Computed values

## amorphous InGaZnO₄ (a-InGaZnO₄), O atom (bonded to 4 In; 3.46 Å from the defect) at an O vacancy holding one H (charge -1; as H on metal; the missing O was bonded to 1 In, 1 Ga and 2 Zn; nearest metals Ga at 2.0 Å, In at 2.1 Å, Zn at 2.3 Å, Zn at 2.4 Å and In at 3.6 Å)
r²SCAN results
remark: not checked against measurements; a learned potential made the glass; it may ionize in a larger cell; metals trap two of the electrons, and in HSE06 such forms are almost never as stable as charge +1; without the cell's charged background, about 0.2 eV higher per unit of positive charge; with the core hole its sign may differ
initial-state contribution to the O 1s binding energy shift from the average over O atoms in the defect-free film: 0.09 eV
O 1s BE shift (initial state only, same atom, defective minus pristine): -0.33 eV